Calculated properties

PET-OMat-S (machine-learned potential) predicts that ScIn3S6 (space group P21/m) has a Voigt–Reuss–Hill shear modulus of 23.25 GPa, a Hill-averaged Young's modulus of 61.41 GPa, a Poisson's ratio (Voigt–Reuss–Hill average) of 0.321, a longitudinal wave velocity of the polycrystalline aggregate of 4.431 km s⁻¹, a vt (polycrystal) of 2.276 km s⁻¹ and a ΘD (elastic) of 272.8 K. SevenNet-0 (machine-learned potential) predicts that Cu2Ca3O5 (space group Immm, #71) has a Voigt–Reuss–Hill shear modulus of 57.32 GPa, a Hill-averaged Young's modulus of 146.0 GPa, a Poisson's ratio (Voigt–Reuss–Hill average) of 0.274, a longitudinal wave velocity of the polycrystalline aggregate of 6.496 km s⁻¹, a vt (polycrystal) of 3.625 km s⁻¹ and a ΘD (elastic) of 518.3 K. DFT (r2SCAN) gives BiBaLiI6 (space group P312, #149) a Voigt–Reuss–Hill shear modulus of 6.36 GPa, a Hill-averaged Young's modulus of 16.97 GPa, a C11 of 27.60 GPa, a C12 of 14.07 GPa, a C13 of 13.02 GPa and a C33 of 21.14 GPa. DFT (PBEsol) gives YLi2O6I (space group R-3, #148) a Voigt–Reuss–Hill shear modulus of 64.67 GPa, a Hill-averaged Young's modulus of 162.3 GPa, a C11 of 197.8 GPa, a C12 of 51.27 GPa and a C13 of 78.43 GPa.